formula  symmetry  case  functional  remark  result
NbOI<sub>2</sub>-structured monolayer NbOCl<sub>2</sub>  -  at +2% strain along the metal-oxygen chain axis with the other axis held, relaxed from a polar start  HSE06 on r2SCAN+rVV10 geometries  not checked against measurements  theoretical electronic band gap 2.05 eV
hydroxylated m-ZrO<sub>2</sub>(-111), bridging OH coverage 4.5 nm⁻²  -  reaction O-H* + MoO2Cl2 → O-MoOCl2(OH)*, 1.33 nm² cell, gas at 10 Pa  transition-state theory on HSE06-D3(BJ)//r2SCAN+rVV10  r2SCAN+rVV10 missed its lab check on sticking probabilities; includes a rearrangement of the surface; with estimated vibrations  decadic logarithm of the rate coefficient in s⁻¹ for reaction out of the adsorbed state at 250 °C 0.9
bare Mo(110)  -  reaction [C5H7O2]* + MoOF4 → F* + [C5H7O2]MoOF3* at a full inhibitor layer of acetylacetone (enol) (bound by Hacac → C5H7O2* + ½ H2; 3.3 per nm²), 1.54 nm² cell  r2SCAN+rVV10  not checked against measurements  reaction energy from the separated reactants to the adsorbed products -0.87 eV
amorphous Al<sub>2</sub>O<sub>3</sub> film surface with an areal OH density of 7.2/nm²  -  MoO2Br2 adsorbed, 1.11 nm² cell, gas at 10 Pa  transition-state theory on HSE06-D3(BJ)//r2SCAN+rVV10  not checked against measurements; includes a surface proton's move; one patch of a glass that a learned potential made; the slab has a lower form  log10(equilibrium coverage) of the molecularly adsorbed species at 250 °C, as a fraction of sites and with reactions neglected 0.0
aqueous silicon oxynitride etch step in which water breaks the Si-O bond of the model cluster Si(OSiH<sub>3</sub>)<sub>2</sub>(NH<sub>2</sub>)-OSiH<sub>3</sub> with the help of H<sub>3</sub>PO<sub>4</sub>  -  3 further explicit waters, etchant at 1 mol/L, associative path  LC-ωPBE-D3(BJ)/SMD//B3LYP-D4  this method missed its lab check  overall free-energy barrier ΔG‡ (25 °C, largest climb from the reactants or any earlier minimum) 28.7 kJ mol⁻¹; log₁₀(k<sub>TST</sub>/s⁻¹) per bond (25 °C, [etchant] = 1 M) 7.8
amorphous Ga-Zn-O with Ga:Zn = 1:2  -  O atom (bonded to 1 Ga and 3 Zn; 2.94 Å from the defect) at an O vacancy holding one H (charge +1; as H on metal; the missing O was bonded to 2 Ga and 1 Zn; nearest metals Ga at 1.7 Å, Zn at 2.9 Å, Ga at 3.0 Å, Zn at 3.4 Å and Zn at 3.4 Å)  DFT (r2SCAN)  such values missed their lab check; a learned potential made the glass  ¹⁷O NMR quadrupolar coupling parameter C_Q 2.86 MHz; quadrupolar asymmetry parameter η<sub>Q</sub> 0.66
gaseous ReO(OMe)⁺  -  quartet, cation of: methoxooxorhenium  ωB97X-D3(BJ)  -  minimum Re–O distance between central atom and ligand 1.657 Å; maximum Re–O distance (central atom to ligand) 1.792 Å; angle O-Re-O 141 degrees
C6* chain formation from the C6* ring on aluminum-terminated Al<sub>3</sub>Ti(110)  -  chain-C6: a chain of bare carbon atoms, ring-C6: a ring of bare carbon atoms  harmonic transition-state theory on RPBE//rev-vdW-DF2  the surface itself rearranges  log10 of the rate constant of the forward reaction in s⁻¹ at 200 °C 7.1; log10 of the rate constant of the forward reaction in s⁻¹ at 300 °C 8.3; log10 of the rate constant of the forward reaction in s⁻¹ at 400 °C 9.1; log10 of the reverse rate constant in s⁻¹ at 300 °C -0.1
amorphous 2:3:1 indium-gallium-zinc oxide  -  O atom (neighbours Zn at 1.98 Å (which has 4 O), In at 2.08 Å (4 O), Ga at 2.20 Å (4 O), In at 2.39 Å (6 O); 1.7 Å from the defect) at an O vacancy holding one H (charge 0; as H on metal; the missing O was bonded to 2 In and 2 Ga; nearest metals In at 1.7 Å, Zn at 1.8 Å, Ga at 2.2 Å, Ga at 3.2 Å and Ga at 3.6 Å)  HSE06 on r2SCAN geometries  a learned potential made the glass; it may ionize in a larger cell; this form is never the stable one in HSE06  s-channel spin population in the atom's projector augmented-wave sphere 0.007 electrons; atomic p spin population (PAW sphere) 0.094 electrons
an extra Na atom in amorphous La2Si2O7  -  Fermi level at mid-gap  PBEsol on r2SCAN geometries  not checked against measurements; a learned potential made the glass  equilibrium charge state 1 e
reaction H2* + F* → HF* + H* on Si-terminated C49-TiSi2(021) (axes a < c < b)  -  -  r2SCAN+rVV10//rev-vdW-DF2  not checked against measurements  reaction energy relative to isolated adsorbed species, without coadsorbate interactions 0.73 eV
the Σ61 (954)[-111] symmetric tilt grain boundary in bcc W  -  -  DFT (r2SCAN)  this method missed its lab check  grain boundary formation energy 1.938 J/m²; excess volume per unit interface area 0.17 Å
aqueous reaction Si(NH<sub>2</sub>)<sub>2</sub>F-NH<sub>2</sub> + F⁻ (Si–N cleavage, SiN_x cluster model)  -  3 further explicit waters, etchant at 1 mol/L, associative path  ωB97M-V/SMD//B3LYP-D4  this method missed its lab check; ωB97M-V's Si-N barriers are far below those from measured etch rates  overall free-energy barrier ΔG‡ (25 °C, largest climb from the reactants or any earlier minimum) 80.7 kJ mol⁻¹; log₁₀(k<sub>TST</sub>/s⁻¹) per bond (25 °C, [etchant] = 1 M) -1.3
NHNH_ads on platinum (111)  -  -  rev-vdW-DF2  -  ΔE<sub>ZPE</sub> upon adsorption 0.08 eV; net adsorbate charge (Bader partitioning of the electron density) -0.22 e; ΔΦ upon adsorption (1 adsorbate per 1.29 nm²) -0.72 eV; upper end of the adsorbate's harmonic vibrational spectrum 3310 1/cm
amorphous 2:1:2 indium-gallium-zinc oxide  -  O atom (bonded to 1 In, 2 Ga and 1 Zn at 1.89 to 2.46 Å), defect-free, quenched sample 4  LAK on r2SCAN geometries  such values missed their lab check; a learned potential made the glass  ¹⁷O NMR quadrupolar coupling parameter C_Q 3.53 MHz
zinc-blende indium(III) phosphide  -  Ti<sub>i</sub>  hybrid DFT (HSE06)  a lower state may be missing; less sure for a partly filled d or f shell; a charge may not be stable; this method missed its lab check  (+4/+3) charge transition level above the VBM 0.13 eV; (+4/+3) charge transition level below the CBM 1.29 eV
the gas-phase reaction Al(N(CH3)2)2(dmap) → Al(N(CH3)2)2 + dmap  -  dmap: 1-dimethylamino-2-propoxide  a collision-limit estimate on r2SCAN-D4//PBE0-D3(BJ) with Lindemann falloff  not checked against measurements  decadic logarithm of the maximum rate coefficient in s⁻¹ at 300 °C in 100 Pa of N<sub>2</sub> -25.4
SiO<sub>2</sub> over Si<sub>3</sub>N<sub>4</sub>  -  mean line of the regular Si atoms inside the amorphous Si3N4 in a stack  PBEsol ΔSCF on HSE06 geometries  one small model of the interface  Si 2p core-level binding energy referenced to the a-Si<sub>3</sub>N<sub>4</sub> VBM (calibrated against one experimental line) 101.09 eV
Ru(0001)-p(2×2)-O (θ = 1/4, hcp sites)  -  S atom (bonded to C, and to 2 Ru of the surface) of intact adsorbed COS, coverage 0.99 per nm²  r2SCAN+rVV10  partly dissociated, with a bond stretched by over 18%; at best metastable, as a reacted form is lower  bonded S–C distance 1.84 Å; smallest r(S–Ru) to a substrate atom 2.36 Å; S-Ru bond length to surface (max) 2.37 Å; height above the topmost non-hydrogen atom of the adsorbate-free surface 0.9 Å
polar orthorhombic Hf<sub>0.5</sub>Zr<sub>0.5</sub>O<sub>2</sub> (space group 29) with cation-site Ga at 6.25% and compensating O vacancies on 1.56% of the O sublattice  -  clamped to the polar phase's (001) plane at -1% biaxial strain, in its own lowest orientation, one quasi-random Hf15Zr15Ga2O63 cell  DFT (PBEsol)  not checked against measurements  energy difference from the polar Pca2_1 film, E − E<sub>film</sub>(Pca2_1) 0.0 meV per formula unit
the aqueous reaction HF + Si(OH)3(OGa(OH)2(H2O)) → SiF(OH)3 + Ga(OH)3(H2O)  -  undissociated molecules at 1 mol/L in pure water, no explicit solvent  r2SCAN-D4/SMD//B3LYP-D4  checked against only a few measurements; the continuum hydrates HF too weakly  ΔG of reaction (25 °C) -24.4 kJ mol⁻¹
zinc blende Ga0.75Sc0.25N with Gd on 4.17% of the cation sites  -  stress-free, one quasi-random Ga34Sc12Gd2N48 cell  DFT (r2SCAN)  not checked against measurements  cell parameter a 4.627 Å
cleavage of the Si–N bond by HF in water for the Si(CH<sub>3</sub>)(NH<sub>2</sub>)<sub>2</sub>-NHSiH<sub>3</sub> cluster model of SiCN  -  3 further explicit waters, etchant at 1 mol/L, associative path  ωB97M-V/SMD//B3LYP-D4  this method missed its lab check  Gibbs free energy of the reactant complex relative to the separated reactants at 25 °C 0.0 kJ mol⁻¹; free energy of the Si–O bond-forming transition state TS1 relative to the isolated reactants at 25 °C 23.8 kJ mol⁻¹; ΔG for forming the first intermediate, an adduct, from the separate reactants at 25 °C -2.3 kJ mol⁻¹; free energy of the second transition state (2 hydrogen transfers) with respect to the isolated reactants at 25 °C 14.5 kJ mol⁻¹; Gibbs free energy of the second intermediate (adduct) relative to the separated reactants at 25 °C -0.6 kJ mol⁻¹; Gibbs energy ΔG of transition state 3 (involving 2 hydrogen transfers) at 25 °C referenced to the reactants at infinite separation 3.2 kJ mol⁻¹
cobalt disilicide (CoSi<sub>2</sub>)  #225  Mg<sub>Si</sub>  RPBE + defect scattering theory  not checked against measurements  residual resistivity per atomic percent in the dilute limit 7.19 μΩ cm per at.%